First-principles data

an extra H atom in amorphous WN, in one cell, at the highest saddle of the easiest endless path, with nearby atoms N 1.27, N 1.33, W 2.01, W 2.25, W 2.52 Å away by DFT (r2SCAN) (remark: a learned potential made the glass) -> imaginary vibrational frequency of H in the fixed host (lowest of three modes) 1208 cm⁻¹, ν_2 of H (fixed host, ν_1 ≤ ν_2 ≤ ν_3) 1000 cm-1, hydrogen vibrational wavenumber in the fixed host (highest of three modes) 1388 cm-1
single H atom inserted into amorphous Ir45Ta55, one simulation box, energy maximum along the lowest-barrier percolating route, surrounded by Ta at 1.80, 1.80 and 1.83 Å by DFT (r2SCAN) (remark: a learned potential made the glass) -> imaginary vibrational frequency of H in the fixed host (lowest of three modes) 443 cm⁻¹, ν_2 of H (fixed host, ν_1 ≤ ν_2 ≤ ν_3) 1712 cm-1, hydrogen vibrational wavenumber in the fixed host (highest of three modes) 1857 cm-1